DFT results

| Formula | Case | Theory | Remark | Infrared intensity (per cell, summed over both in-plane directions) [km/mol] |
|---|---|---|---|---|
| hydroxylated α-cristobalite SiO₂(101) (single silanols, 4.9 OH/nm²) | band of the twist of CH2 bonded to C and O (the lower in wavenumber of 2 such; one mode per cell) at the reacting site after the step O-HfCl3* + glycol → O-HfCl2(OCH2CH2OH)* + HCl (earlier: HfCl4 binds at O-H and loses Cl as HCl), simulation cell of 1.6 nm² | GGA-PBEsol | not checked against measurements; another conformer than in r2SCAN+rVV10; the product may have lower forms; rough, from few k-points | 5.4 |